Compound  Case  Functional  Remark  Isotropic part of the ⁷⁵As hyperfine interaction [MHz]  Axial component T of the As-75 hyperfine tensor (A∥ = a_iso + 2T) [MHz]
zinc-blende gallium monoarsenide  interstitial H, charge 0, spin 1/2, about C3v symmetry, nucleus: As with 4 Ga at 2.44 to 2.45 Å, 8.54 Å from the atom with the most spin, mean of 3 alike  DD-PBE0 on HSE06 geometries  this charge is never the stable one; the isotropic part lacks core polarization  53.0  2.83